DFT results

- TiRuO3 [P2_1/m], (001) facet, 13.4 Å thick layer: PBEsol+U ionization energy 5.00 eV
- SrS2O6, chlorine at the sulfur position (Cl_S) in a sheet, 25% Cl substitution: hybrid DFT (HSE06) (remark: doubtful) ionization energy 7.50 eV
- Li2UBr6 [P-31c], sheet, 2 layers: LDA+U (remark: not the ground state) ionization energy 7.58 eV
- Ag2ClBr [I-42d], (110) surface, 4.2 Å film: hybrid DFT (HSE06) ionization energy 6.98 eV
- double perovskite Sr2YSbO6, (010) facet, 5.9 Å thick layer: rev-vdW-DF2 ionization energy 5.10 eV
- SrAgBiSe3 [P2_1/m], (010) facet, 10.4 Å thick layer: DFT (PBEsol) ionization energy 5.45 eV
- CdSn3Te4 [P4/mmm], (110) facet, 6.2 Å thick layer: hybrid DFT (HSE06) ionization energy 4.36 eV
- Na3CrO4 [I-42m], (100) facet, 7.5 Å thick layer: hybrid DFT (HSE06) ionization energy 4.22 eV
- Na2AgCl3 [I4/mmm], (001) facet, 8.3 Å thick layer: DFT (r2SCAN) ionization energy 5.07 eV
- Sn3O4 [Pbam], (100) facet, 18.2 Å thick layer: vdW-DF-C09 ionization energy 5.33 eV
- PtPd2Te3Se3, sheet: GAM (remark: doubtful) ionization energy 4.49 eV
- corundum-type In2O3 [R-3c], (11-20) surface, 11.0 Å film: r2SCAN+rVV10 ionization energy 6.89 eV; vs measured: In2O3 (Ia-3): ionisation energy = 8.15 eV
- CsRbPdSe2 [Imm2], (100) facet, 3.8 Å thick layer: DFT (PBEsol) ionization energy 3.42 eV
- β-AgGaO2, (010) facet, 14.2 Å thick layer: hybrid DFT (HSE06) ionization energy 6.83 eV
- SrSO3 [P21/m], (010) surface, 10.5 Å film: DFT (r2SCAN) ionization energy 6.02 eV
- Ca2PtO4 [Pbam], (100) facet, 14.3 Å thick layer: vdW-DF-C09 ionization energy 3.98 eV
- Pb6STe5 [P-3m1], (10-10) facet, 11.7 Å thick layer: DFT (r2SCAN) ionization energy 4.77 eV
- Al2S3 [C2/m], (100) facet, 22.3 Å thick layer: DFT (r2SCAN) ionization energy 6.45 eV
- Mo3Re2S10 [Cm], isolated sheet, number of layers: 1: rVV10 ionization energy 4.66 eV
- Mg2SeI2 [R-3m], isolated sheet, 2 layers thick: optB88-vdW ionization energy 6.23 eV
- Mg2HgZn2Te5 [Imm2], (100) facet, 8.9 Å thick layer: DFT-LDA ionization energy 5.57 eV
- Li2PdBr6 [P-31m], sheet, 4 layers: DFT (r2SCAN) ionization energy 7.35 eV
- BeHgZnTe3 [Imm2], (010) facet, 6.4 Å thick layer: DFT (PBEsol) ionization energy 4.93 eV
- BaAgSbSe3 [P2_1/m], (010) facet, 8.5 Å thick layer: HISS+SOC ionization energy 4.97 eV
- MgCd2SSe2 [Cmc2_1], (010) facet, 10.9 Å thick layer: hybrid DFT (HSE06) ionization energy 6.51 eV
- Rb2PdH4 [I4/mmm], (100) facet, 15.0 Å thick layer: DFT (PBEsol) ionization energy 4.66 eV
- MgTl2Cl4 [C2/m], (001) facet, 15.1 Å thick layer: MS0 ionization energy 6.37 eV
- KRhSe2 [R3m], (11-20) facet, 5.7 Å thick layer: r2SCAN+D3(BJ) ionization energy 3.58 eV
- Cu2CdGeSSe3 [Cm], (010) facet, 12.0 Å thick layer: BEEF-vdW ionization energy 5.55 eV
- ZrS2, (001)-oriented film, about 13 Å thick, with oxygen in place of the outermost sulfur: hybrid DFT (HSE06) ionization energy 5.80 eV
- CsAuClF2 [C2/m], (100) surface, 9.4 Å film: PBEsol+D3(BJ) ionization energy 5.83 eV
- Al2SbBi, (110)-oriented film, thickness t ≈ 9 Å: HISS ionization energy 5.16 eV